Calculated properties

Calculations on ethanol (C2H6O) (space group Pc) with r²SCAN+rVV10 shifted to the HSE06 gap yield an index of refraction at 25° to the a-axis for a wavelength of 589 nm of 1.51, a RI at 589 nm (along b) of 1.52 and a RI at 589 nm (11° from the c axis) of 1.52.